Calculated properties

When Sr2(AsO4)Cl (Cmce) is calculated with HSE06 hybrid DFT, the calculated band gap is 6.11 eV.
When (NH4)2Cd(NH3)2(C2O4)Cl2 (No. 2) is calculated with HSE06 hybrid DFT, the calculated band gap is 4.94 eV.